Calculated properties

| Formula | Space group | System | Functional | Remark | Result |
|---|---|---|---|---|---|
| Se–Sb pair (neutral atoms, isolated) | - | lowest-energy state found, with respect to the isolated atoms | scalar-relativistic r²SCAN | not checked against measurements | interatomic potential energy U(r) at r = 0.7 Å 855.2 eV; interatomic potential energy U(r) at r = 0.8 Å 521.8 eV; interatomic potential energy U(r) at r = 0.9 Å 319.2 eV; interatomic potential energy U(r) at r = 1 Å 199.8 eV; interatomic potential energy U(r) at r = 1.1 Å 128.5 eV; interatomic potential energy U(r) at r = 1.2 Å 84.29 eV |
| titanium disilicide | Fddd | point defect Ag_Ti, chemical potentials bounded by the elemental phases or spontaneous vacancy formation, competing compounds not considered | optB86b-vdW on r²SCAN geometries | not checked against measurements | solution energy of Ag under Ti-rich conditions, relative to bulk Ag 3.41 eV; solution energy of Ag under Si-rich conditions, relative to bulk Ag 1.76 eV |
| β-silicon nitride | P6₃/m | C_N-P_Si pair, defect charge 0, C1 point symmetry | HSE06 at r²SCAN's lattice | - | C–P bond length at the defect 1.663 Å |
| beta-gallium oxide | - | point defect Se_O, O site (CN = 3, two octahedral Ga neighbors), charge state 0, defect density 1e20 cm^-3 | PBEsol (partly with r²SCAN force constants) + T-matrix and Boltzmann transport | the same calculation in r2SCAN missed its lab check; the longest shear waves are probably too slow | mean phonon-defect scattering rate at 1 THz (force-constant perturbation only) 0.15 ns⁻¹ |
| wurtzite ZnO co-doped with Li (8.33% of cation sites) and Al (8.33% of cation sites) | - | relaxed lattice parameters and positions (zero stress), one Zn₄₀Li₄Al₄O₄₈ SQS, no configurational averaging | r²SCAN+rVV10 | - | density (ρ) 5.320 g cm⁻³; effective IR-active phonon frequency for E ⊥ c 404 cm-1; effective IR-active phonon frequency for E ∥ c 371 cm-1 |
| monoclinic HfO2 | P21/c | C on O's site next to C on O's site, charge +1, spin 1/2, on the O site with 3 Hf at a mean 2.08 Å and the O site with 3 Hf at a mean 2.08 Å, about C1 symmetry, nucleus: Hf with 5 O at 2.08 to 2.18 Å and 2 C at 2.22 to 2.29 Å, 2.29 Å from the atom with the most spin | hybrid DFT (HSE06) | hardly checked against measurements for such a metal; the orbital term is left out, and may be large; the isotropic part lacks core polarization | ¹⁷⁷Hf isotropic hyperfine parameter a_iso -25.5 MHz; axial part (A∥ − A_iso)/2 of the ¹⁷⁷Hf hyperfine tensor 16.0 MHz |
| amorphous InGaZnO₄ | - | O atom (bonded to 2 In, 1 Ga and 1 Zn at 2.02 to 2.16 Å), non-defective cell, melt-quench realization 6 | LAK on r²SCAN geometries | such values missed their lab check; a learned potential made the glass | oxygen-17 quadrupolar coupling C_Q -2.84 MHz |
| periodic (001) heterostructure of rutile-structured TiO₂ and SnO₂ | - | 5 and 1 cation planes in turn, stress-free, space group Cmcm, the ideal rutile cell's axes a ≤ b, single domain at 0 K and fixed strain | DFT (PBEsol) | the same calculation in r2SCAN+rVV10 missed its lab check; the rutile cell can't hold a distortion that may lower it; a very soft mode makes the permittivity uncertain normal to the layers; undoped rutile TiO2 comes out much too soft | min. principal dielectric constant (static) 60.4; middle eigenvalue of the static dielectric tensor 231; largest eigenvalue of the static dielectric tensor 415 |
| clean dimer-reconstructed Si(001)-2×1, four dimers per supercell | - | reaction Si2H6(g) → Si2H5* + H* (dissociative adsorption) at the two atoms of one dimer (bare Si and bare Si), 1.18 nm² surface cell | rev-vdW-DF2//r²SCAN+rVV10 | not checked against measurements | adsorption energy before reaction (negative if bound) -0.52 eV; reaction energy ΔE, separated reactants → product -2.31 eV |
| otherwise H-passivated 4H-SiC(0001̄) surface with bilayer-high steps | - | reaction SiH4(g) → SiH3* + H* (dissociative adsorption; SiH3 goes to the C atom and H to the Si atom) at an atom of a step's edge and a top atom bonded to it (bare Si and bare C), 2.62 nm² surface cell | rev-vdW-DF2//r²SCAN+rVV10 | r2SCAN+rVV10 missed its lab check on barriers | Ea (relative to the adsorbed state) 0.22 eV; energy of the transition state above the separated reactants -0.11 eV; Ea,rev 2.83 eV; overall barrier height, largest energy difference between any state and a later, higher one 0.22 eV |
| GeSi3 | P-4m2 | Al on Ge's site, an ordered alloy, with the pure elements as reservoirs | hybrid DFT (HSE06) | not checked against measurements | defect formation energy at mid-gap 0.71 eV; q minimizing the formation energy E_f(q) at EF = Eg/2 above the VBM -1 e; defect formation energy of the 0 charge state for EF at the valence band edge 0.99 eV; defect formation energy of the -1 charge state for EF at the valence band edge 1.17 eV |
| Cl on O's site in a stack of amorphous Al2O3 between W(110) electrodes with 6.2 more O per nm² | - | 1.8 Å from the electrode's outer plane at interface 1, at a site bonded to 1 Al + 3 W, 8.8×10¹³ per cm² | DFT (r2SCAN) | one site in one model; the defect moves or rebonds away from this site | d_min of the Cl atom (bond to W) 2.37 Å |
| an adlayer of Cp on Al/Co-terminated CoAl(110) | - | 1.6 nm² cell | rev-vdW-DF2 | - | surface work function at 0.6 adsorbates/nm² 4.55 eV; Bader net charge per adsorbed species (mean) at 0.6/nm² -1.01 e; surface work function at 1.3 adsorbates/nm² 4.23 eV; Bader net charge per adsorbed species (mean) at 1.3/nm² -1.05 e; surface work function at 1.9 adsorbates/nm² 4.04 eV; Bader net charge per adsorbed species (mean) at 1.9/nm² -0.98 e |
| near-interface N-Ga3 dangling bond for Al₂O₃ on GaN(0001) | - | 1.1 Å into the GaN from interface 2, the N face, (000-1), of GaN against Al2O3, total charge 0, reaction: among the atoms of N• + H2, a step that breaks N-H and forms N-H | hybrid DFT (HSE06) | one path at one site in one model; the dangling bond's spin starts on another atom; not checked against measurements | IS energy referenced to the separated reactants, neutral dangling bond and gas-phase H₂ 0.27 eV; final-state energy on the reaction path, measured from the unreacted neutral dangling bond and isolated H₂ 0.27 eV; reaction energy referenced to isolated reactants, with the products fully separated -0.29 eV |
| gallium arsenide | F4̄3m | ordered alloy formed by replacing 1 out of every 8 Ga atoms with Sc, charge-neutral Ga₇ScAs₈ cell with F4̄3m symmetry | DFT (r2SCAN) | - | lattice constant a_avg expressed for the parent unit cell 5.735 Å; ΔV per Sc atom vs. the undoped host 12.7 Å³ |
| lone Nb atom on a substrate-free pristine 1H-MoS₂ single layer | - | at the saddle point for penetration through the sheet | r²SCAN+rVV10 | - | energy penalty for distorting the sheet 7.81 eV |
| alpha-alumina | - | C_Al-N_O pair, charge 0, atom: O with 1 C at 1.36 Å and 2 Al at 1.97 to 2.21 Å, 1.4 Å from the defect | r²SCAN ΔSCF | such values missed their lab check | O 1s core-level shift (CLS) referenced to the ideal bulk crystal 1.71 eV; initial-state term of ΔEB(O 1s) (defective minus perfect crystal) 1.97 eV; core-hole screening component of the oxygen 1s XPS chemical shift vs. the defect-free crystal -0.26 eV |
| amorphous SiO2 with 4.1 OH per nm² | - | reaction [C2H3O2]* + Ru(EtCp)(NC4H4) → EtCp* + [C2H3O2]Ru(NC4H4) (Ru(EtCp)(NC4H4) = (ethylcyclopentadienyl)(pyrrolyl)ruthenium) at a full inhibitor layer of acetic acid (bound by AcOH + OH* → C2H3O2* + H2O; 3.4 per nm²), 1.45 nm² cell, gas at 10 Pa | transition-state theory on HSE06-D3(BJ)//r²SCAN+rVV10 | not checked against measurements; a higher saddle may lie on the way; from a constrained structure, not a true saddle; one patch of a glass that a learned potential made; the by-product is still bonded; the slab has a lower form; with estimated vibrations | log10 of the net rate per site in s⁻¹ at 150 °C, ignoring competing reactions -28.8; log10 of the net rate per site in s⁻¹ at 250 °C, ignoring competing reactions -23.4; log10 of the net rate per site in s⁻¹ at 350 °C, ignoring competing reactions -19.9 |
| the reaction Al(CH3CH(CH2)CH3)(EtCp)* → Al(EtCp)* + CH3CH(CH2)CH3* on Al/Ir-terminated IrAl(110) | - | - | r²SCAN+rVV10//rev-vdW-DF2 | this method puts whole depositions too far uphill | ΔE of reaction with adsorbates at infinite separation 0.31 eV |
| amorphous oxide of Ga and Zn in the atomic ratio 2:1 | - | Ga atom (bonded to 4 O at 1.81 to 1.91 Å) (the lower in coupling of 2 such), non-defective cell, melt-quench realization 2 | DFT (r2SCAN) | such values missed their lab check; a learned potential made the glass | quadrupole interaction constant C_Q of the ⁷¹Ga nucleus -18.4 MHz; electric-field-gradient (EFG) asymmetry η 0.66 |
| gaseous RhHCl2⁻ | - | anion of: dichlorohydridorhodium | ωB97M-V//ωB97X-D3(BJ) | - | spin multiplicity of the lowest electronic state 2 |
| gaseous GeH3(OMe) | - | name: methoxygermane | ωB97X-D3(BJ) | - | net atomic charge of germanium in the Hirshfeld scheme 0.38 e; lowest Hirshfeld charge on a terminal H atom bonded to the central Ge -0.06 e; max q_Hirshfeld(terminal H on central Ge) -0.05 e; Hirshfeld charge of the OMe group -0.21 e |
| a-InGaZnO (In:Ga:Zn = 4:2:3) | - | O atom (bonded to 2 In and 2 Zn at 2.04 to 2.18 Å), non-defective cell, melt-quench realization 5 | LAK on r²SCAN geometries | such values missed their lab check; a learned potential made the glass | oxygen-17 quadrupolar coupling C_Q 2.35 MHz |
| gas-phase dissociative electron attachment e⁻ + AcOMe → CH3CO⁻ + OCH3 | - | parent molecule: methyl acetate | CCSD(T)//ωB97X-D3(BJ) | not checked against measurements | thermochemical reaction threshold ΔE(0 K) 3.84 eV |
| the aqueous cleavage of the Zr-O bond of Zr(OH)2F-OZr(OH)3 (a cluster model of ZrO2) by F⁻ | - | 3 further explicit waters, etchant at 1 mol/L, a path on which the metal first binds the new group | r²SCAN-D4/SMD//B3LYP-D4 | this method missed its lab check; includes the metal's uptake of water; the metal may hold too few waters; forms with a further bridge, which can be much lower, were left out | G_rel of the reactant complex (RC) at 25 °C, with the infinitely separated reactants set to zero -43.2 kJ/mol; first transition-state free energy with respect to infinitely separated reactants (zirconium–fluorine bond formation and hydrogen transfer, 25 °C) -24.1 kJ/mol; Gibbs free energy of the intermediate (bond intact, new non-water ligand on the metal) relative to the separated reactants at 25 °C -110.7 kJ/mol; ΔG‡(TS2) with respect to the separated reactants for Zr–O bond scission at 25 °C -57.9 kJ/mol; Gibbs free energy change from the separated reactants to the product complex at 25 °C -68.6 kJ/mol |
| pseudomorphic Nb on V(100) | - | 2 monolayers | r²SCAN+rVV10 | the slab's magnetism may be an artefact | Φ 4.41 eV; shortest bond from the contact layer to a substrate V atom 2.52 Å; Bader charge per atom in the first layer 0.00 e; layer-resolved Hirshfeld spin moment per atom of the top layer, absolute value 0.00 μB; d-band center (εd) of the topmost layer relative to EF 0.66 eV |
| aqueous-phase Zn–O bond scission by H₃PO₄ in the Zn(OH)(H₂O)₂–OZn(OH)(H₂O)₂ cluster model of In-, Ga-, Zn- or Sn-based oxides (IGZO, ITO, etc.) | - | 3 additional explicit water molecules, 1 M etchant, pathway in which the metal first binds the incoming group | LC-ωPBE-D3(BJ)/SMD//B3LYP-D4 | this method missed its lab check; includes the metal's uptake of water; the metal may hold too few waters; forms with a further bridge, which can be much lower, were left out | G_rel of the reactant complex (RC) at 25 °C, with the infinitely separated reactants set to zero -56.9 kJ/mol; Gibbs free energy of the intermediate (bond intact, new non-water ligand on the metal) relative to the separated reactants at 25 °C -77.0 kJ/mol; ΔG‡(TS2) with respect to the separated reactants for Zn–O bond scission at 25 °C -53.3 kJ/mol; Gibbs free energy change from the separated reactants to the product complex at 25 °C -71.3 kJ/mol |
| Cu₂O(100) with a bridging OH density of 5.6 nm⁻², as a model of the native oxide on Cu | - | reaction HfCp(NMe2)3 → Hf(C5H5)(NMe2)2* + NMe2* (with further changes of bonds; HfCp(NMe2)3 = (cyclopentadienyl)tris(dimethylamido)hafnium), 1.43 nm² supercell | optB88-vdW//r²SCAN+rVV10 | r2SCAN+rVV10 missed its lab check on barriers; a lower path may exist | activation energy Ea referenced to the adsorbed state 0.73 eV; saddle-point energy relative to the isolated reactants -0.53 eV |
| C2 Co1 Lu1 | Amm2 | r2SCAN-optimized geometry with lattice parameters a < b < c | LAK | - | ballistic conductance per unit area across the (001) plane 0.255 ×10¹⁵ S/m²; ballistic conductance per unit area across the (100) plane 0.468 ×10¹⁵ S/m²; ballistic conductance per unit area across the (010) plane 0.239 ×10¹⁵ S/m²; ballistic conductance per unit area across the (110) plane 0.410 ×10¹⁵ S/m²; ballistic conductance per unit area across the (101) plane 0.430 ×10¹⁵ S/m²; ballistic conductance per unit area across the (011) plane 0.277 ×10¹⁵ S/m² |
| gas-phase reaction SiF2(OH)2 → SiF(OH)2 + F | - | - | ωB97M(2)//PBE0-D3(BJ) | - | bond dissociation enthalpy, ΔH_298 679.6 kJ/mol |
| freestanding monolayer h-BN with F substituted at the N site | - | - | rev-vdW-DF2 | the conduction band edge is a weakly bound state; such values missed their lab check | (1+/2+) charge transition level below the CBM 5.11 eV; donor ionization energy (0/1+) 5.03 eV; (1−/0) charge transition level below the CBM -0.14 eV |
| Cu (111), bare | - | reaction Hf(NMe2)4 → Hf(NMe2)3* + NMe2* (Hf(NMe2)4 = tetrakis(dimethylamido)hafnium) at a full inhibitor layer of trichloro(propyl)silane (bound by Si(nPr)Cl3 → SiC3H7Cl2* + Cl*; 2.0 per nm²), 1.48 nm² supercell | optB88-vdW//r²SCAN+rVV10 | not checked against measurements; the inhibitors move aside, over an unknown barrier | saddle-point energy relative to the isolated reactants -0.26 eV; activation energy Ea referenced to the adsorbed state 0.67 eV; ΔEr for forming the adsorbed products from the non-interacting reactants -0.86 eV |